Computed values

Formula	Space group	Method	Result
Ag2CuAlF6	C2/m	r²SCAN + SOC	valence spin splitting 0.00 meV; valence spin splitting coefficient α 0.00 eV Å; conduction spin splitting 0.00 meV; conduction spin splitting coefficient α 0.00 eV Å
BaLi3Sb2	C2/m, no. 12	r²SCAN + SOC	valence spin splitting 0.00 meV; valence spin splitting coefficient α 0.00 eV Å; conduction spin splitting 0.00 meV; conduction spin splitting coefficient α 0.00 eV Å
BaCaNb4O12	P4/mmm	r²SCAN + SOC	valence spin splitting 0.00 meV; valence spin splitting coefficient α 0.00 eV Å; conduction spin splitting 0.00 meV; conduction spin splitting coefficient α 0.00 eV Å
CaSc2S4	Pnma	r²SCAN + SOC	valence spin splitting 0.00 meV; valence spin splitting coefficient α 0.00 eV Å; conduction spin splitting 0.00 meV; conduction spin splitting coefficient α 0.00 eV Å
KHgI3	Pna21	r²SCAN + SOC	valence spin splitting 0.00 meV; valence spin splitting coefficient α 0.07 eV Å; conduction spin splitting 0.00 meV; conduction spin splitting coefficient α 0.15 eV Å
C20H30N4O10	P-1	r²SCAN + SOC	valence spin splitting 0.00 meV; valence spin splitting coefficient α 0.00 eV Å; conduction spin splitting 0.00 meV; conduction spin splitting coefficient α 0.00 eV Å
C13H19NO3	P-1, no. 2	r²SCAN + SOC	valence spin splitting 0.00 meV; valence spin splitting coefficient α 0.00 eV Å; conduction spin splitting 0.00 meV; conduction spin splitting coefficient α 0.00 eV Å
C4H5AgN4O3	P2_1, no. 4	r²SCAN + SOC	valence spin splitting 0.00 meV; conduction spin splitting 0.00 meV
RbYCl4	C2/c	r²SCAN + SOC	valence spin splitting 0.00 meV; valence spin splitting coefficient α 0.00 eV Å; conduction spin splitting 0.00 meV; conduction spin splitting coefficient α 0.00 eV Å
C28H46Li2N4	P-1, no. 2	r²SCAN + SOC	valence spin splitting 0.00 meV; valence spin splitting coefficient α 0.00 eV Å; conduction spin splitting 0.00 meV; conduction spin splitting coefficient α 0.00 eV Å
Ba2SeS	I4_1/amd, no. 141	r²SCAN + SOC	valence spin splitting 0.00 meV; valence spin splitting coefficient α 0.00 eV Å; conduction spin splitting 0.00 meV; conduction spin splitting coefficient α 0.00 eV Å
TiS2O8	R3, no. 146	r²SCAN + SOC	valence spin splitting 7 meV; conduction spin splitting 0.00 meV
Sn2BaGeBr8	P2/m, no. 10	r²SCAN + SOC	valence spin splitting 0.00 meV; valence spin splitting coefficient α 0.00 eV Å; conduction spin splitting 0.00 meV; conduction spin splitting coefficient α 0.00 eV Å
IrSrF5	C2/c, no. 15	r²SCAN + SOC	valence spin splitting 0.00 meV; valence spin splitting coefficient α 0.00 eV Å; conduction spin splitting 0.00 meV; conduction spin splitting coefficient α 0.00 eV Å
NbSrO2N	Ima2, no. 46	r²SCAN + SOC	valence spin splitting 0.00 meV; conduction spin splitting 7 meV; conduction spin splitting coefficient α 0.29 eV Å
C8H7F3O6PbS	P-1	r²SCAN + SOC	valence spin splitting 0.00 meV; valence spin splitting coefficient α 0.00 eV Å; conduction spin splitting 0.00 meV; conduction spin splitting coefficient α 0.00 eV Å
Ce2TlCs3Se6	C2/m, no. 12	r²SCAN + SOC	valence spin splitting 0.00 meV; valence spin splitting coefficient α 0.00 eV Å; conduction spin splitting 0.00 meV; conduction spin splitting coefficient α 0.00 eV Å
AuSr2P	R3m, no. 160	r²SCAN + SOC	valence spin splitting 0.00 meV; conduction spin splitting 58 meV; conduction spin splitting coefficient α 0.57 eV Å
kesterite ZnCu2GeS4	-	r²SCAN + SOC	valence spin splitting 0.00 meV; valence spin splitting coefficient α 0.05 eV Å; conduction spin splitting 0.00 meV
AcMg2VN4	Pmn21	r²SCAN + SOC	valence spin splitting 0.00 meV; conduction spin splitting 11 meV
Ba5OS4	I4, no. 79	r²SCAN + SOC	valence spin splitting 0.00 meV; conduction spin splitting 0.00 meV
C12H24N10O8Zn	P-1, no. 2	r²SCAN + SOC	valence spin splitting 0.00 meV; valence spin splitting coefficient α 0.00 eV Å; conduction spin splitting 0.00 meV; conduction spin splitting coefficient α 0.00 eV Å
Al4Y4O11	P1, no. 1	r²SCAN + SOC	valence spin splitting 0.00 meV; conduction spin splitting 6 meV; conduction spin splitting coefficient α 0.06 eV Å
K2CePd3S6	Fmmm	r²SCAN + SOC	valence spin splitting 0.00 meV; valence spin splitting coefficient α 0.00 eV Å; conduction spin splitting 0.00 meV; conduction spin splitting coefficient α 0.00 eV Å